According to B2GP-PLYP-D3(BJ)//ωB97X-D3(BJ), the gas-phase dissociative ionization e⁻ + RuMeCl → RuCl⁺ + CH3 + 2 e⁻ (remark: not checked against measurements; a ground state's spin is unsure) has a thermodynamic energy threshold E_thr at 0 K of 10.34 eV. At the PBE0-D3(BJ)//ωB97X-D3(BJ) level, gaseous BFI2 (name: fluorodiiodoborane) (remark: not checked against measurements) shows an AIE (cation rearranges) of 9.41 eV, an adiabatic electron affinity of 0.97 eV and a vertical detachment energy of the anion of 2.14 eV. At the rev-vdW-DF2 level, Co(CH2CHCH2)(CO)2 adsorbed on Al/Co-terminated CoAl(110) shows a length of the C–H bond in the adsorbed state of 1.14 Å and a length of the C–O bond in the adsorbed state of 1.19 Å. According to r2SCAN on r2SCAN+rVV10 geometries, an O atom (in Cl3MoO; bonded to Mo) of reacted MoOCl4 (split into Cl3MoO (on O) and Cl (on Si)) on amorphous SiO₂ surface at a coverage of 4.1 F atoms per nm² (θ = 0.69 nm⁻²) (remark: one small patch, and a learned potential made the glass; the surface is metastable, as it has a lower form; other products may be lower) has an initial-state Bader charge of O (no core hole) of -0.65 e, a Q_Bader of O (final state, incl. core-hole charge) of -0.44 e and an adsorbate Bader electron gain in the core-hole state (overstates charge transfer) of 0.22. At the PBE0-D3(BJ)/SMD//B3LYP-D4 level, the aqueous cleavage of the Si-O bond of SiF2-O in the ring SiF2O(SiH2O)2 (a cluster model of strained SiO2) by water (helped by H3PO4) (3 additional explicit water molecules, 1 M etchant, associative mechanism) (remark: this method missed its lab check) shows a free energy of the pre-reaction complex with respect to the isolated reactants at 25 °C of 20.6 kJ/mol, a Gibbs energy of activation Δ‡G for TS1 measured from the isolated reactants (formation of the Si-O bond, 25 °C) of 52.9 kJ/mol, a free-energy difference at 25 °C (first intermediate, an adduct, minus separated reactants) of 34.0 kJ/mol, a G(INT2, adduct) − G(separated reactants) at 25 °C of 39.7 kJ/mol and a free energy of the product complex with respect to the isolated reactants at 25 °C of 5.5 kJ/mol. At the TASK level, cubic vanadium metal [Im3̄m, #229] (remark: not checked against measurements) shows a Sharvin conductance per unit area through the (001) plane of 2.16 ×10¹⁵ S/m², a Sharvin conductance per unit area through the (110) plane of 2.07 ×10¹⁵ S/m², a Sharvin conductance per unit area through the (111) plane of 2.07 ×10¹⁵ S/m² and a ⟨G/A⟩ in the ballistic limit, averaged over all plane normals of 2.10 ×10¹⁵ S/m². According to ωB97M-V/SMD//B3LYP-D4, the aqueous cleavage of the Si-O bond of Si(CH3)2-O in the ring Si(CH3)2O(SiH2O)2 (a cluster model of a low-k organosilicate) by OH⁻ (3 additional explicit water molecules, 1 M etchant, associative mechanism) (remark: this method missed its lab check) has a free energy of the pre-reaction complex with respect to the isolated reactants at 25 °C of 35.2 kJ/mol, a Gibbs energy of activation Δ‡G for TS1 measured from the isolated reactants (formation of the Si-O bond, 25 °C) of 58.6 kJ/mol, a free energy of the adduct intermediate relative to the isolated reactants at 25 °C of 41.3 kJ/mol, a ΔG‡(TS2) with respect to the separated reactants for Si–O bond scission at 25 °C of 43.0 kJ/mol and a free energy of the product complex with respect to the isolated reactants at 25 °C of -19.7 kJ/mol. At the ωB97M-V without VV10//ωB97X-D3(BJ) level, gaseous InCl(NH2) (name: amidochloroindium) (remark: not checked against measurements) shows a static isotropic electronic polarizability α_iso of 10.2 Å^3. At the transition-state theory on HSE06-D3(BJ)//r2SCAN+rVV10 level, the reaction Hf-N-H* + WF6 → Hf-N-WF5* + HF (next cycle's ligand exchange; following N-H* + HfCl4 → N-HfCl3* + HCl and then N-HfCl3* + NH3 → N-HfCl2(NH2)* + HCl and then N-HfCl2(NH2)* + NH3 → N-HfCl(NH2)2* + HCl and then N-HfCl(NH2)2* + NH3 → N-Hf(NH2)3* + HCl; the grafted Hf is bonded to one N and two NH2 of the surface) on β-Si₃N₄(0001) terminated with 6.0 NH₂ and 6.0 NH groups per nm² (lateral cell area of 1.50 nm²) (remark: r2SCAN+rVV10 missed its lab check on barriers; other bonds change too) shows a base-10 logarithm of the rate constant (s⁻¹) at 100 °C, with an intermediate as the initial state of 1.5, a base-10 logarithm of the rate constant (s⁻¹) at 200 °C, with an intermediate as the initial state of 4.1, a base-10 logarithm of the rate constant (s⁻¹) at 300 °C, with an intermediate as the initial state of 5.7 and a base-10 logarithm of the rate constant (s⁻¹) at 400 °C, with an intermediate as the initial state of 6.9. According to ωB97M-V//ωB97X-D3(BJ), the gas-phase reaction NH₂Br⁻ (weakly bound complex) → NHBr + H⁻ (remark: not checked against measurements) has a dissociation energy at 0 K of 4.74 eV. At the harmonic transition-state theory on rev-vdW-DF2 level, SiH₂Cl₂* dissociation to SiHCl₂* and H* on C54-phase TiSi₂(131) with mixed Si/Ti termination (indexed with a < b < c) (remark: this method missed its lab check on barriers; it probably has a faster way to split) shows a lg(k_fwd/s⁻¹) at 200 °C of 12.5, a lg(k_fwd/s⁻¹) at 300 °C of 12.4, a lg(k_fwd/s⁻¹) at 400 °C of 12.4, a log10 k_b (s⁻¹ per site, unit coverages) at 300 °C of 7.9 and a log10 of the reactive sticking coefficient at 300 °C of 0.0. According to ωB97X-D3(BJ), gaseous Co(SiCl3) (name: (trichlorosilyl)cobalt) has a stockholder (Hirshfeld) charge on Co of 0.27 e, a Hirshfeld charge on the trichlorosilyl ligand of -0.27 e, a spin population (Hirshfeld) of the cobalt atom of 2.03 and a Hirshfeld spin population on the trichlorosilyl ligand of -0.03.